Simulation summary

- orthorhombic Mg$_{6}$CdZnO$_{8}$ [Cmmm]: MACE-MPA-0 (machine-learned potential) modulus of rigidity (Hill average) 85.97 GPa, isotropic Young's modulus in the Voigt–Reuss–Hill (VRH) scheme 216.1 GPa, Poisson's ratio (Hill) 0.257, speed of sound (longitudinal, polycrystalline) 7.601 km s⁻¹, polycrystalline shear wave velocity 4.347 km s⁻¹, Debye temperature from elastic constants 660.9 K